When Ta4Ni2N (#227) is calculated with r2SCAN meta-GGA, the highest mode slope is 3.6 cm-1/GPa, the highest mode Gruneisen parameter is 1.53, the least Gruneisen parameter of modes from 50 cm-1 is 0.6 and the bulk modulus is 259 GPa.